crystal & symmetry & system & functional & remark & result \\
\hline
4H-SiC & P63mc & vanadium (V, which isn't a vacancy) on Si's site next to interstitial C, 4H polytype, charge +1, spin 1, on the quasi-cubic site of Si, about C3v symmetry, nucleus: C with 1 C at 1.32 Å and 1 V at 1.75 Å, part of the defect, 1.75 Å from the atom with the most spin & r2SCAN on HSE06 geometries & the ground state is unsure & net spin within the atom's Voronoi cell 0.435 electrons \\
gaseous thionyl chloride (SOCl2) & - & Cl atom (bonded to S; one of 2 alike), molecule in isolation & all-electron r2SCAN ΔSCF on r2SCAN+rVV10 geometries & - & chemical shift ΔE$_b$ of the chlorine 2p3/2 binding energy relative to chlorine bonded to hydrogen in HCl vapour -0.96 eV \\
wet-etch step in which aqueous H$_2$O$_2$ breaks the Y-O bond of the Y$_2$O$_3$ cluster model YCl$_2$(H$_2$O)-OY(OH)$_2$(H$_2$O) while keeping its own O-O bond & - & with 3 extra explicit water molecules and 1 M etchant, route where the new group first attaches to the metal & LC-ωPBE-D3(BJ)/SMD//B3LYP-D4 & this method missed its lab check; includes the metal's uptake of water; the metal may hold too few waters; forms with a further bridge, which can be much lower, were left out & Gibbs free energy change at 25 °C from the separated reactants to transition state 1 (Y-O bond-forming step) -76.6 kJ/mol; free energy of intermediate 2, with the bond unbroken and a new non-aqua ligand on the metal centre, relative to the isolated reactants at 25 °C -111.9 kJ/mol; relative Gibbs energy of TS3 (Y-O scission and H transfer, 25 °C, separated reactants = 0) -69.1 kJ/mol; relative free energy of the product complex (PC) at 25 °C, with the sum of the isolated reactants set to zero -81.1 kJ/mol \\
(101)-oriented alpha-cristobalite SiO$_2$ with 4.9 Q3 Si-OH surface sites per nm² & - & band of the scissor of CH2 bonded to C and Zn (one mode per cell) at the reacting site after the step O-SiMe3* + ZnEt2 → O-ZnEt* + SiMe3Et (earlier: SiMe3(NMe2) binds at O-H and loses NMe2 as HNMe2), 1.6 nm² surface cell & DFT (PBEsol) & such values missed their lab check in r2SCAN+rVV10; the product may have lower forms & harmonic frequency 1394 cm⁻¹ \\
Ti solute at the fcc Rh Σ7 (321)[-111] STGB & - & substitutional at Rh site, 3.7 solute atoms/nm² & DFT (r2SCAN) & the solute's site lies off the boundary plane & min. Ti-Rh interatomic distance, d$_{min}$ 2.58 angstrom; Bader-analysis charge state of the titanium solute (negative = electrons gained) 1.56 e; dilation normal to the GB plane relative to the clean GB 0.04 angstrom \\
wurtzite AlN & P63mc & Hf on Al's site next to Zn on Al's site, in its lowest form at each charge & hybrid DFT (HSE06) & not checked against measurements & algebraically smallest eigenvalue of P$_{ij}$, the elastic dipole tensor, in the 0 charge state (positive if the crystal expands) 11.5 eV; intermediate eigenvalue of the elastic dipole tensor in charge state 0 (positive for lattice expansion) 17.2 eV; largest eigenvalue of the defect force-dipole tensor at charge 0 (positive when the defect expands the lattice) 17.8 eV \\
InGaZnO$_4$ in non-crystalline form & - & reaction Ga-O + H2O → Ga-OH + H-O of one molecule with one Ga-O bond, reaction at Ga in 4-fold O coordination, cleaving a representative 1.84 Å bond to O that is linked to 2 Ga and 1 Zn at 115° and 122° to the cleaved bond & rev-vdW-DF2 on r2SCAN+rVV10 geometries & not checked against measurements; a learned potential made the glass; other bonds change too; the search is unsure in glasses with a metal & energy of the pre-reaction complex relative to the gas-phase molecule and the bare glass 0.68 eV \\
a bilayer of MoSiGeN4 (N-Ge-N-Mo-N-Si-N from the bottom) on MoSi2N4 in AbBcBbA BcCaCcB stacking & - & sites lettered from the bottom, anions in capitals, strained to a common lattice & rev-vdW-DF2 & not checked against measurements & valence band maximum with respect to the top-surface vacuum level -4.794 eV; CBM energy referenced to the top-surface vacuum level -3.942 eV \\
Ge(110), with one H on each top Ge atom & - & etch step (*Ge)(*GeH)2Ge(OH) + H2O(g) + NH3(g) → (*Ge)(*GeH)Ge(OH)2 + *GeH2 + NH3(g) (H2O breaking the Ge-Ge chain bond, with NH3 as the proton's relay), 1.36 nm² cell & rev-vdW-DF2//r2SCAN+rVV10 & not checked against measurements & energy of co-adsorption of both molecules prior to reaction (exothermic negative) -0.83 eV; energy of reaction for infinitely separated reactants and products 0.98 eV; energy change on forming the adsorbed products from the separated reactants 0.79 eV; E$_{des}$ of the gaseous product 0.19 eV \\
reaction Al(MeCp)I* → AlI* + (MeCp)* on Al-terminated D023-ZrAl3(110) & - & - & rev-vdW-DF2 & this method missed its lab check & barrier height from the adsorbed reactant to the transition state 0.44 eV \\
bare RuO2(110) & - & ordered monolayer of the phosphonic acid C4H11O3P (R-PO(OH)2 → RPO3H* + H*, R = butyl, H* on a surface anion), 5.1 molecules per nm², 2 per cell & rev-vdW-DF2 & not checked against measurements; r2SCAN+rVV10's magnetism here may be an artefact; not every molecule is bonded to the surface; a proton has passed between the heads, so the equation gives their average form; without spin, though the layer may be magnetic & ΔE$_{rxn}$ per molecule (vs uncoated surface + gas, negative if favourable) -2.67 eV; ΔE$_{rxn}$ per unit area (vs uncoated surface + gas, negative if exothermic) -13.6 eV/nm² \\
cation-codoped polar orthorhombic HfO$_2$ containing Sr (6.25% of cation sites) and W (6.25% of cation sites) & - & zero stress, single Hf$_{28}$Sr$_2$W$_2$O$_{64}$ SQS, homogeneous polarization switching via the tetragonal phase & DFT (LDA) & the same calculation in r2SCAN+rVV10 missed its lab check; real films switch at far lower fields & forward-switching intrinsic E$_c$, from the steepest gradient of the energy–polarization path 10.4 MV/cm; E$_c$,int from the path's maximum slope, backward direction 13.3 MV/cm \\
an O vacancy with 2 N in place of 2 O beside it near the interface of amorphous HfO2 on amorphous InGaZn4O7 & - & 0.6 Å into the amorphous InGaZn4O7 from interface 1 & TASK & one site in one model; a metastable level in HSE06; the glass itself may hold the carrier; a nearby site is lower; a lower state of another sort isn't counted; includes a wider rearrangement of the stack; an unsure charge correction; the same calculation in HSE06 missed its lab check & (+5/+4) charge transition level above the VBM of amorphous InGaZn$_4$O$_7$ 0.98 eV \\
reaction MoP* → Mo* + P* on Mo/N-terminated β-Mo2N(001) & - & - & harmonic transition-state theory on rev-vdW-DF2 & this method missed its lab check on barriers & log10 k$_f$(200 °C) in s⁻¹ 7.0; log10 k$_f$(300 °C) in s⁻¹ 8.0; log10 k$_f$(400 °C) in s⁻¹ 8.7; log10 of the reverse rate constant in s⁻¹ at 300 °C, per site at unit coverages 7.9 \\
Si–O bond cleavage in Si(OH)F$_2$-OSi(OH)$_3$ (a cluster model of SiO$_2$) by aqueous F⁻ in the presence of NH$_4$⁺ & - & 3 more waters included explicitly, 1 mol dm⁻³ etchant with its components already associated, proceeds associatively & PBE0-D3(BJ)/SMD//B3LYP-D4 & this method missed its lab check; the change with temperature is unreliable & log10 of the per-bond transition state theory rate in s⁻¹ at 80 °C with 1 M preformed etchant complex 2.7 \\
NH$_2$ adsorbate on a bare β-Si$_3$N$_4$(10-10) slab & - & molecular adsorption, coverage 0.76 nm⁻² & r2SCAN+rVV10 in VASP & not checked against measurements; a bond of the surface opens & adsorption energy (negative if bound) -4.81 eV \\
cubic diamond (C) & - & La substitutional, neutral charge state, 1 unpaired electron, defect concentration 1 × 10²⁰ cm⁻³ & r2SCAN + T-matrix and Boltzmann transport & this method missed its lab check; leaves out scattering by the defect's spin or reorientation; rough, as its electronic state depends on the k-points; the force constants are rough & κ$_L$ (300 K, defect mass perturbation only) 512 W m-1 K-1; lattice thermal conductivity at 300 K with defect scattering from force-constant changes only 580 W m-1 K-1 \\
reaction of the SiGe model cluster Si(OH)$_3$-GeH$_3$ with HF$_2$⁻ and NH$_4$⁺ in water that breaks the Si–Ge bond & - & 3 more waters included explicitly, 1 mol dm⁻³ etchant with its components already associated, proceeds associatively & LC-ωPBE-D3(BJ)/SMD//B3LYP-D4 & this method missed its lab check & ΔG(separated reactants → reactant complex) at 25 °C 11.7 kJ/mol; Gibbs free energy change at 25 °C from the separated reactants to transition state 1 (Si-F bond-forming step) 43.2 kJ/mol; Gibbs free energy of the first intermediate (adduct) relative to the separated reactants at 25 °C 36.0 kJ/mol; Gibbs energy of the Si–Ge cleavage transition state (TS2) at 25 °C measured from the reactants at infinite separation 61.1 kJ/mol; Gibbs free energy of the second intermediate (bond cleaved, new group on the central atom) relative to the separated reactants at 25 °C 39.9 kJ/mol; relative free energy of TS3 (2 H transfers, 25 °C, isolated reactants = 0) 44.8 kJ/mol \\
NbAl$_3$ & I4/mmm, tetragonal & vacancy-mediated W diffusion, begun from W on an Al site and an Al vacancy, lowest pair configuration with W relocated to an Nb site & RPBE on r2SCAN geometries & the same calculation in r2SCAN missed its lab check; an upper bound & activation energy of diffusion at a fixed vacancy concentration 0.59 eV \\
α-AlF3(01-12) at its sixfold site & - & ligand transfer F* + SiHCl(CH3)2 → H* + SiFCl(CH3)2, which hands H to a top Al atom (originally bonded to 6 F), 1.92 nm² cell & r2SCAN+rVV10 & - & product-state length of the new H-Al bond 1.57 angstrom \\
the gas-phase ion-pair formation e⁻ + AsH(NEt2)2 → As(NEt2)2⁺ + H⁻ + e⁻ & - & - & PBE0-D3(BJ)//ωB97X-D3(BJ) & not checked against measurements & thermochemical threshold E$_{th}$(0 K) 7.77 eV \\
single Sn impurity atom in glassy SiO$_2$ with 1 OH group to 6 Si & - & lowest-energy site per supercell, averaged over supercells & DD-PBE0 on r2SCAN geometries & not checked against measurements; the glass is a bond-switching model & transition level ε(2+/0) measured from the VBM 5.42 eV \\
ordered Hf$_{0.5}$Zr$_{0.5}$O$_2$ & Pc, monoclinic & N dopant on an O site, O site, 2 Hf + 2 Zr neighbours at a mean 2.19 Å, net moment 1 μB at charge 0 and 0 μB at charge -1, metastable form at charge 0 & DD-r2SCAN & one charge is never the lowest (negative U); such values missed their lab check & E$_{rel}$ (q = 0, from the q = -1 geometry) 1.19 eV; Huang–Rhys factor on the q = 0 potential energy surface, starting from the q = -1 structure 34; effective phonon energy ħΩ in charge state 0, along the 0/-1 configuration coordinate 29 meV; E$_{rel}$ (q = -1, from the q = 0 geometry) 1.31 eV; Huang–Rhys factor on the q = -1 potential energy surface, starting from the q = 0 structure 35; effective phonon energy ħΩ in charge state -1, along the 0/-1 configuration coordinate 32 meV \\
reaction TaH(NH3)Cp2* → TaHCp2* + NH3* on N-terminated ε-TaN(10-11) & - & - & harmonic transition-state theory on r2SCAN+rVV10//rev-vdW-DF2 & the same calculation in rev-vdW-DF2 missed its lab check on barriers; an adsorbate's ring lies on the surface, and has nearly left its metal; the barrier may be far too high, as the path may not begin at the reactant's lowest pose & log10 k$_f$(200 °C) in s⁻¹ 4.4; log10 k$_f$(300 °C) in s⁻¹ 6.0; log10 k$_f$(400 °C) in s⁻¹ 7.1; log10 of the reverse rate constant in s⁻¹ at 300 °C, per site at unit coverages -9.5 \\